DFT results

| compound | space group | theory | result |
|---|---|---|---|
| trigonal AlAsSiS | P3m1 | HSE06+D3 | a-axis length 3.627 Å; length of lattice vector c 8.015 Å; theoretical density 2.946 g/cm^3; avg. NN distance rNN 2.338 Å; mean nearest-neighbour (NN) distance of sulfur for a coordination number of 3 2.312 Å |
| trigonal Pd2Sn3 | P-3m1 | MACE-MPA-0 (machine-learned potential) | cell volume per atom 21.9 A^3/atom |
| orthorhombic Hf2TaN | Cmmm | HSE | formation enthalpy -0.81 eV/atom |
| monoclinic Mg2CdTe3 | Cc | DD-PBE0 | calculated energy gap 2.86 eV |